With PBEsol+U, we obtain for AlNiTlF$_6$ (P312, No. 149) an electron band mass of 4.00 m_0.

Calculations on InLa$_3$Ba$_3$O$_9$ (R3, No. 146) with r²SCAN yield an electron band mass of 0.49 m_0.

With rev-vdW-DF2, we obtain for AsOF (P2$_1$, No. 4) (ε$_{biax}$ = +0.5% in the (010) plane) an electron band mass of 1.22 m_0.

Calculations on Y$_2$SSe$_2$ (C2/m, No. 12) with rSCAN (remark: doubtful) yield an electron band mass of 0.43 m_0.

Calculations on pyrochlore calcium pyrotantalate (uniaxially strained by +1.6% along [111]) with r²SCAN yield an electron band mass of 0.71 m_0.

Calculations on θ-alumina (C2/m, No. 12) (shear strain of +3.38% between the [100] and [010] directions) with mBJ (remark: doubtful: the differences between the cells may be largely numerical noise or rounding) yield an electron band mass of 0.43 m_0.

With MS1, we obtain for tin(II) bromide (Pnma, No. 62) (uniaxially strained by +3% along [001]) an electron band mass of 0.86 m_0.

Calculations on TlInB2O6 (R-3) with GGA-PBEsol yield an electron band mass of 0.44 m_0.

With DFT-LDA, we obtain for AgSbF$_4$ (P4/mmm, No. 123) an electron band mass of 0.47 m_0.

With r2SCAN+D3(BJ), we obtain for C$_{10}$H$_{14}$O$_4$Pt (P-1, No. 2) (ε$_{biax}$ = -2.4% in the (001) plane) an electron band mass of 2.28 m_0.

With r2SCAN+SOC, we obtain for Lu$_8$O$_8$H$_7$F (R3m, No. 160) an electron band mass of 0.87 m_0.

Calculations on SnHf$_3$S$_5$Se$_3$ (P3m1, No. 156) with r²SCAN yield an electron band mass of 0.53 m_0.

Calculations on YSeCl (Pmmn) (on the lattice of YSCl) with MGGAC yield an electron band mass of 0.68 m_0.

With TPSS, we obtain for NaCaPbNbO6 (F-43m) an electron band mass of 0.29 m_0.

With rVV10, we obtain for ordered MoSe$_{1.5}$Te$_{0.5}$ (R3m, No. 160) an electron band mass of 0.78 m_0.

Calculations on ordered In$_{0.75}$Ga$_{0.25}$TaO$_4$ (C2, No. 5) (at the lattice parameters of In$_3$GaV$_4$O$_{16}$) with r²SCAN (remark: doubtful) yield an electron band mass of 1.08 m_0.

With GGA-PBEsol, we obtain for CuKRbAs (P2$_1$/m, No. 11) an electron band mass of 0.39 m_0.

With r2SCAN+rVV10, we obtain for R-niobium pentoxide (C2/m, No. 12) an electron band mass of 0.65 m_0. When Nb2O5 (α) is measured, the electron mass is 4 m_e (oxygen-deficient, n-type, Seebeck effect).

With HISS, we obtain for TlLaS$_2$ (R-3m, No. 166) an electron band mass of 0.93 m_0.

With GGA-PBEsol, we obtain for SrCaMgPAs (Cmc21) (+2.4% biaxial strain in the (100) plane) an electron band mass of 0.34 m_0.

With M06-SX, we obtain for tin monosulfide (P2$_1$/m, No. 11) (at the lattice parameters of SnSe) an electron band mass of 0.23 m_0. Measurements on unstrained SnS (orthorhombic, Pnma) find an electron mass of 0.45 m_e (density-of-states).

With r²SCAN, we obtain for CsAuHgS2 (Cmme) an electron band mass of 0.45 m_0.

With rev-vdW-DF2, we obtain for N3Cl (Cmc21) (at 4 GPa) an electron band mass of 1.12 m_0.

Calculations on C$_{18}$H$_{12}$Br$_4$ (P-1, No. 2) ((001) biaxial strain, ε$_∥$ = +2.4%, ε$_⊥$ = 0) with rVV10 (remark: doubtful) yield an electron band mass of 0.68 m_0.